| compound | space group | theory | remark | result |
|---|---|---|---|---|
| Co2Ti3N3 | I4/mmm | r2SCAN | - | crystallographic density Dx 6.28 g/cm^3; signed distance to the hull of all other phases (positive above) 66 meV atom⁻¹; cohesion energy 6.13 eV per atom; total DOS at the Fermi energy 0.35 per eV per atom |
| Ca3Co3Fe2O12 | I4_1/acd | r2SCAN+U | - | theoretical direct band gap 0.88 eV |
| Na2BaMgI6 | Pc | diffusion Monte Carlo on cohesion (with LDA's fixed nodes, against r2SCAN) | - | DMC correction to the cohesive energy 0.10 eV per atom |
| Cr2Mo4O9 | Pbcn | r2SCAN+U | - | volume 10.9 Å³ per atom |
| Zr5C4Sb | P63/mmc | r2SCAN | - | surface energy for the energetically favored orientation and termination 0.51 J m-2; work function Φ for the most stable facet and termination 4.98 eV |
| Co5Ni2In11 | P1 | LDA | - | shear elastic modulus 42 GPa; E 112 GPa |
| Y3GeTaCl5 | P1 | r2SCAN+rVV10 | the magnetic order is undecided | largest site-resolved magnetic moment 0.17 μ_B; volume magnetization μ0M 0.00 T; unsigned degree of spin polarisation at EF 7 % |
| CoInF7 | P1 | r2SCAN+U+rVV10 | - | theoretical band gap 2.47 eV |